Task: estimate the DFT-PBE result for Co4Pt2TiNiAl8 (Imm2) (+1% biaxial strain in the (001) plane).
Answer: unit-cell parameter a 6.626 Å, lattice constant b 8.055 Å, c-axis lattice parameter 7.958 Å, volumetric mass density 7.415 g/cm3, average nearest-neighbour interatomic distance 2.504 Å and smallest first-neighbour distance of nickel 2.428 Å

Q: What does DFT-PBEsol give for rhombohedral Bi3As5 (R3m, No. 160)?
A: The unit-cell parameter a is 8.218 Å, the c-axis lattice parameter is 10.72 Å, the volumetric mass density is 7.955 g/cm3, the average nearest-neighbour interatomic distance is 2.665 Å, the smallest first-neighbour distance of bismuth is 2.799 Å and the maximum distance from Bi to its first-shell neighbors is 3.158 Å.

Task: estimate the DFT-PBE result for tetragonal Hf2Si2SeS (P4mm, No. 99).
Answer: unit-cell parameter a 3.560 Å, c-axis lattice parameter 8.345 Å, volumetric mass density 8.228 g/cm3, average nearest-neighbour interatomic distance 2.643 Å, smallest first-neighbour distance of selenium 2.736 Å and maximum distance from Se to its first-shell neighbors 2.736 Å

Q: What does DFT-PBE give for trigonal ordered Sn0.25Si0.25Ge0.5 (P3m1, No. 156)?
A: The unit-cell parameter a is 4.176 Å, the c-axis lattice parameter is 20.53 Å, the volumetric mass density is 4.692 g/cm3 and the average nearest-neighbour interatomic distance is 2.505 Å.

Q: What does PBE+D3(BJ) give for trigonal TaSnSe4 (P-3m1, No. 164) (biaxial ε∥ = -1.5%, (0001) plane)?
A: The unit-cell parameter a is 3.593 Å, the c-axis lattice parameter is 12.25 Å, the volumetric mass density is 7.461 g/cm3, the average nearest-neighbour interatomic distance is 2.645 Å, the smallest first-neighbour distance of selenium is 2.622 Å and the maximum distance from Se to its first-shell neighbors is 2.668 Å.

Q: What does DFT-r2SCAN give for Cd3Hg3S5Se (P3m1) (-2% biaxial strain in the (0001) plane)?
A: The unit-cell parameter a is 4.129 Å, the c-axis lattice parameter is 20.98 Å, the volumetric mass density is 6.315 g/cm3, the average nearest-neighbour interatomic distance is 2.551 Å, the smallest first-neighbour distance of sulfur is 2.534 Å and the maximum distance from S to its first-shell neighbors is 2.559 Å.

Task: estimate the DFT-PBEsol result for Zr2TiC (P63/mmc).
Answer: unit-cell parameter a 3.219 Å, c-axis lattice parameter 15.06 Å, volumetric mass density 5.958 g/cm3, average nearest-neighbour interatomic distance 2.476 Å, smallest first-neighbour distance of zirconium 2.277 Å and maximum distance from Zr to its first-shell neighbors 2.277 Å

Q: What does DFT-PBE give for Nb3AsP2 (Cm)?
A: The unit-cell parameter a is 12.02 Å, the lattice constant b is 3.399 Å, the c-axis lattice parameter is 10.12 Å, the volumetric mass density is 6.959 g/cm3, the average nearest-neighbour interatomic distance is 2.551 Å and the angle β between the conventional lattice vectors a and c is 106.3 degrees.